Simulation summary

Compound	Symmetry	System	Method	Remark	Result
alpha-Al2O3	R-3c	interstitial Ni, in its lowest form at each charge	HSE	the supercell may bias an open shell's anisotropy; not checked against measurements	formation energy shift per percent of tensile biaxial (001) strain, q = +2, at E_F = E_V 29 meV/%; ∂E_form/∂ε for [100] uniaxial loading with free lateral relaxation, tensile strain positive, charge +2, Fermi energy at the VBM 10 meV/%
beta-silicon nitride	P6₃/m	substitutional yttrium on the silicon site (Y(Si)), energetically preferred configuration in each charge state	r²SCAN	the supercell may bias an open shell's anisotropy; not checked against measurements	rate of change of formation energy with (001) in-plane biaxial tensile strain at charge 0 -420 meV/%; rate of change of the formation energy with uniaxial-stress tensile strain along [100], q = 0, lowest value over orientations -202 meV/%; rate of change of the formation energy with uniaxial-stress tensile strain along [100], q = 0, highest value over orientations -61 meV/%
monoclinic hafnium oxide	P2₁/c	ruthenium in an interstitial position (Ruᵢ), energetically preferred configuration in each charge state	DD-r2SCAN	the spin is unsure; the supercell may bias an open shell's anisotropy; not checked against measurements	formation energy shift per percent of tensile biaxial (001) strain, q = +2, at E_F = E_V -170 meV/%; ∂E_form/∂ε for [100] uniaxial loading with free lateral relaxation, tensile strain positive, charge +2, Fermi energy at the VBM -32 meV/%